Zn2Sr(11-20) (P6/mmm), 11.1 Å film
functional: DFT-r2SCAN
density of states N(E) averaged over approximately E_F ± 0.2 eV: 0.693 states/eV per atom